Calculated properties

Q: What does r²SCAN+rVV10 give for the band of the antisymmetric Si-H stretch of SiH2 bonded to Cl and Si (one mode per cell) at the reacting site after the step SiH2Cl2(g) → SiH2Cl* + Cl* (at two bonded surface atoms (bare Si and bare Si)) on H/Si(110) (H-capped everywhere but the reacting site) (1.3 nm² per periodic cell) (remark: not checked against measurements; this method's intensities are noisy on Si and Ge, and weak ones by twofold or more; the product may have lower forms)?
A: The infrared intensity per cell for polarization perpendicular to the surface is 0.7 km/mol.

Task: estimate the r²SCAN+rVV10 result for the band of the Si-O stretch of OH bonded to Si (mixed with the motion of the slab's own bonds; the lower in wavenumber of 2 such; one mode per cell) at the reacting site before the step O-Hf(C5H5)(NMe2)2* → O-HfH(C5H5)(NMe2)* + MeN=CH2 (earlier: HfCp(NMe2)3 binds at O-H and loses NMe2 as HNMe2) on SiO2(101) (α-cristobalite, 4.9 single silanols/nm²) (1.6 nm² per periodic cell) (remark: not checked against measurements).
Answer: infrared intensity per cell for polarization perpendicular to the surface 29 km/mol

Q: What does PBEsol give for the band of the symmetric C-H stretch of CH3 bonded to N (one mode per cell) at the reacting site after the step SiMe3(NMe2) → SiMe3* + NMe2* on bare (-111) surface of monoclinic HfO2 (1.3 nm² per periodic cell) (remark: not checked against measurements; the product may have lower forms)?
A: The infrared intensity per cell for polarization perpendicular to the surface is 22 km/mol.

Task: estimate the r²SCAN+rVV10 result for the band of the rock of SiH3 bonded to N (the lower in wavenumber of 2 such; one mode per cell) at the reacting site after the step N-H* + SiH3(NiPr2) → N-SiH3* + HNiPr2 on β-Si3N4(0001) with 6.0 NH2 and 6.0 NH per nm² (1.5 nm² cell) (remark: not checked against measurements; the product may have lower forms).
Answer: infrared intensity per cell for polarization perpendicular to the surface 1.6 km/mol